{"compound": "Zn(acac)2 adsorbed on bare Cu(111)", "system": "coverage 0.67 per nm², intact", "method": "vdW-DF2", "remark": "the same calculation in r2SCAN+rVV10 missed its lab check", "E_slab+ads − E_slab − E_ads,free [eV]": -0.72}
{"compound": "dried amorphous SiO2 with strained, exposed Si sites, 1.4 free OH/nm² and adsorbed N2", "system": "0.69 intact molecules per nm²", "method": "ωB97M-V//r2SCAN+rVV10", "remark": "the same calculation in r2SCAN+rVV10 missed its lab check; one small patch, and a learned potential made the glass; the surface is metastable, as it has a lower form", "E_slab+ads − E_slab − E_ads,free [eV]": -0.21}
{"compound": "SiCl2 on clean RuAl(110)", "system": "1.00 intact molecules per nm²", "method": "rev-vdW-DF2", "remark": "the same calculation in r2SCAN+rVV10 missed its lab check; at best metastable, as a reacted form is lower in r2SCAN+rVV10", "E_slab+ads − E_slab − E_ads,free [eV]": -3.25}
{"compound": "CoCp(CO)2 adsorbed on bare anatase TiO2(101)", "system": "coverage 0.86 per nm², intact", "method": "ωB97M-V//r2SCAN+rVV10", "remark": "not checked against measurements", "E_slab+ads − E_slab − E_ads,free [eV]": -1.00}